Calculated properties

Task: estimate the PBEsol on HSE06 geometries result for Al on La's site next to a vacancy of O in hexagonal La2O3 (P-3m1) (charge -1, spin 1/2, on the O site with 4 La at a mean 2.39 Å, about Cs symmetry, nucleus: La with 7 O at 2.33 to 2.73 Å, 3.85 Å from the atom with the most spin, mean of 2 alike) (remark: hardly checked against measurements for such a metal; the orbital term is left out, and may be large; the isotropic part lacks core polarization).
Answer: A_iso(¹³⁹La) 16.1 MHz and lanthanum-139 axial hyperfine parameter b (with A∥ = a + 2b) -0.35 MHz